Task: estimate the PET-MAD-S 1.6 (machine-learned potential) result for TaNi₅ in No. 216 (remark: without LO-TO splitting).
Answer: ω_max(Γ) 455 cm⁻¹

Task: estimate the r²SCAN+rVV10 result for Ta₂IrCo₃ in No. 166 (remark: doubtful: the cells may be in different spin or electronic states, so their differences needn't come from the stated change).
Answer: E_form -0.27 eV/atom

Q: What does PET-OMAD-S (machine-learned potential) give for In₅AlSb₆ in No. 25?
A: The lowest ω_opt(Γ) (< 0 if imaginary) is 32.15 cm⁻¹, the isotropic average of the lattice thermal conductivity tensor at 300 K is 7.365 W/mK and the isotropic average of the lattice thermal conductivity tensor at 300 K in the absence of isotopic disorder is 7.397 W/mK.

Task: estimate the HISS result for Hg₃ZnTe₄ in No. 38 (at 2 GPa).
Answer: calculated smallest direct gap 0.843 eV

Q: What does rVV10 give for Hf₂TiTe₆ in No. 12 (remark: without LO-TO splitting)?
A: The ω_max(Γ) is 219 cm⁻¹.

Q: What does PET-MAD-S 1.6 (machine-learned potential) give for Y₂InSe in No. 166?
A: The lowest ω_opt(Γ) (< 0 if imaginary) is 95.02 cm⁻¹.

Q: What does LDA give for Pt₃Zn in No. 139?
A: The mean density of states in a window of roughly ±0.2 eV centred on EF is 1.111 states/eV per atom and the mean Fermi velocity ⟨vF⟩ is 2.647 10⁵ m/s.

Task: estimate the r²SCAN result for KVOBr₃Cl in No. 1 (+1.5% biaxial strain in the (001) plane) (remark: without LO-TO splitting).
Answer: ω_max(Γ) 1022 cm⁻¹